Computed values

When ZrTiPt2Si2 (space group P-4m2) (-4.5% biaxial strain in the (001) plane, other dimensions held) is calculated with PET-OMAD-S (machine-learned potential) (remark: without LO-TO splitting), the highest zone-center phonon frequency is 394 cm-1. We ran DFT-LDA on Zn2Rb2OS2 (space group C2/m, no. 12) (remark: doubtful: it includes the strain energy of another functional's geometry) and found that its formation energy is -1.3 eV/atom.